According to DFT-LDA, KLiNb₂O₆ (R32, rhombohedral) (pressure: 8 GPa) has a harmonic mean of the directional hole effective masses of 1.725 m_e.

At the DFT (PBEsol) level, Mg₂GeSiO₆ (R3, rhombohedral) ((0001) biaxial strain, ε_∥ = -3.6%, ε_⊥ = 0) shows a harmonic mean of the directional hole effective masses of 1.605 m_e, a strain energy E_s of 45.04 meV/atom and an average in-plane normal stress (+ tensile, − compressive) of -22.61 GPa.

According to DFT (PBEsol), CsCl-type RbCl (biaxially strained by +1% in the (110) plane) (remark: doubtful) has a harmonic mean of the directional hole effective masses of 1.415 m_e.

According to DFT (PBE), Cd₃ZnSe₃Te (P3m1, trigonal) has a harmonic mean of the directional hole effective masses of 0.209 m_e.

At the DFT-LDA level, TiCl₄ (P2/c, monoclinic) (remark: doubtful) shows a harmonic mean of the directional hole effective masses of 0.973 m_e.

At the revPBE+D3(BJ) level, Rb₃K₃Au₂O₂ (P4̄m2, tetragonal) (remark: doubtful: the gap is so narrow that the bands may be inverted) shows a harmonic mean of the directional hole effective masses of 1.149 m_e.

At the r2SCAN meta-GGA level, Sc₂GaAlO₆ (R3, rhombohedral) (remark: doubtful) shows a harmonic mean of the directional hole effective masses of 1.986 m_e.

In experiments on unstrained TiO2 (anatase, I41/amd), the hole mass is 0.8 m_e (298 K). According to DFT (PBE), TiO₂ (anatase) (biaxially strained by +2.4% in the (001) plane) has a harmonic mean of the directional hole effective masses of 1.439 m_e, a strain energy E_s of 10.74 meV/atom and an average in-plane normal stress (+ tensile, − compressive) of 6.349 GPa.

According to DFT (PBEsol), Ga₂AlPAs₂ (Pm, monoclinic) has a harmonic mean of the directional hole effective masses of 0.160 m_e.

At the GFN1-xTB (tight binding) level, WMoS₂Se₂ (Pm, monoclinic) (biaxially strained by -1.5% in the (001) plane) (remark: doubtful: it relaxed to a cell whose proportions differ from the given one's by over 8%) shows a harmonic mean of the directional hole effective masses of 0.912 m_e, a strain energy E_s of 5.006 meV/atom and an average in-plane normal stress (+ tensile, − compressive) of -3.083 GPa.

According to DFT (PBE), YAl₂GaN₄ (I4/mmm, tetragonal) has a harmonic mean of the directional hole effective masses of 0.412 m_e.

At the DFT (PBEsol) level, Sc₂Ge₂Te₅ (P3̄m1, trigonal) shows a harmonic mean of the directional hole effective masses of 0.778 m_e.

At the r²SCAN+D3(BJ) level, Na₄SrSe₂F₂ (P4/mmm, tetragonal) (remark: doubtful) shows a harmonic mean of the directional hole effective masses of 1.415 m_e.

At the SCAN level, BaSrHfZrO₆ (P2/m, monoclinic) (pressure: 8 GPa) shows a harmonic mean of the directional hole effective masses of 1.216 m_e.

According to DFT (PBE), beta-Si₃N₄ ((101̄0) biaxial strain, ε_∥ = +2%, ε_⊥ = 0) has a harmonic mean of the directional hole effective masses of 1.001 m_e, a strain energy E_s of 13.99 meV/atom and an average in-plane normal stress (+ tensile, − compressive) of 10.10 GPa.

According to WC, CdZn₄Se₅ (R3m, rhombohedral) has a harmonic mean of the directional hole effective masses of 0.308 m_e.

According to SCAN, PbCdSSe (P3m1) (+1% uniaxial strain along [11-20], other dimensions held) has a harmonic mean of the directional hole effective masses of 0.512 m_e.

At the DFT (PBE) level, SrC₂N₂Te₂ (C2/c, monoclinic) (remark: doubtful) shows a harmonic mean of the directional hole effective masses of 1.240 m_e.

According to DFT (PBEsol), a sheet of Sn3Se4S2 has a harmonic mean of the directional hole effective masses of 0.397 m_e.

According to r2SCAN meta-GGA, SnZnO2 (C2/m) (remark: doubtful) has a harmonic mean of the directional hole effective masses of 1.611 m_e.

According to GLLB-SC, trirutile-type MgTa₂O₆ (uniaxially strained by +1.6% along [001]) (remark: doubtful) has a harmonic mean of the directional hole effective masses of 1.795 m_e.

According to r2SCAN meta-GGA, Al₄PAs₂Sb (Pmm2, orthorhombic) (biaxially strained by +3% in the (001) plane) (remark: doubtful) has a harmonic mean of the directional hole effective masses of 0.409 m_e.

At the DFT (PBE) level, InGaAl₈As₁₀ (Cm, monoclinic) (biaxially strained by +2% in the (100) plane) shows a harmonic mean of the directional hole effective masses of 0.168 m_e, a strain energy E_s of 8.149 meV/atom and an average in-plane normal stress (+ tensile, − compressive) of 2.645 GPa.

At the DFT (PBE) level, ZnInAlO₄ (Imma, orthorhombic) shows a harmonic mean of the directional hole effective masses of 1.541 m_e.